HSE06 hybrid DFT predicts that a neutral indium-on-gallium antisite (site 1 of 5) in ordered In0.125Ga0.875P0.25As0.75 in Cmm2 (32-atom supercell, referenced to the pure elements) (remark: doubtful: it includes the strain energy of another functional's geometry) has a formation energy E_f of 0.3 eV. HSE06 hybrid DFT predicts that ordered Sc0.4Ga0.4Al0.2N in R3m has a calculated largest E_g near the Fermi energy of 2.568 eV and a calculated energy separation between the highest filled and lowest empty states of 2.568 eV. HISS gives the (010) surface of Ti2Ru in Cmcm (13.2 Å film) a calculated VBM–CBM gap of 0.0 eV. HSE06 hybrid DFT gives the (110) facet of Cs5HF4 in I4/m (13.4 Å thin film) a calculated VBM–CBM gap of 3.2 eV. r2SCAN meta-GGA gives the (11-20) facet of ScPt4Al3 in R-3m (8.6 Å thin film) a work function φ of 4.7 eV. r²SCAN+rVV10+SOC gives a palladium-on-silicon substitution in Ta2Si in I4/mcm (sublattice concentration 1/8) an electronic density of states near the Fermi level (within about 0.4 eV) of 0.526 states/eV per atom. r2SCAN meta-GGA gives a magnesium-on-indium substitution (next to 4 Ag and 6 Au) in Au3Ag2In3 in C2/m (sublattice concentration 1/9) a lattice parameter along the a axis of 9.338 Å, a unit-cell edge length b of 3.711 Å, a lattice parameter c of 9.309 Å, an average bond length at the dopant site (10 nearest neighbors) of 2.899 Å and a change in average atomic volume of -1.631 %. DFT (PBEsol) predicts that the (11-20) facet of SrAg2SeTe in P3m1 (6.8 Å thin film) has an electron affinity (EA) of 3.2 eV. PET-MAD-S 1.6 (machine-learned potential) gives the (110) facet of ordered Hf0.2Ti0.8C in I4/mmm (6.6 Å thin film) a γ_surf of 1.9 J m-2. SevenNet-l3i5 (machine-learned potential) predicts that Ru4Ir4Ni in I4/mmm has a lowest ω_opt(Γ) (< 0 if imaginary) of 86.38 1/cm. r²SCAN+rVV10 predicts that In4Ga2Te3Se3 in P3m1 has a calculated largest E_g near the Fermi energy of 0.656 eV and a calculated energy separation between the highest filled and lowest empty states of 0.656 eV. HSE06 hybrid DFT gives the (001) facet of Sc2Zr2N3 in C2/m (10.9 Å thin film) a calculated VBM–CBM gap of 0.0 eV.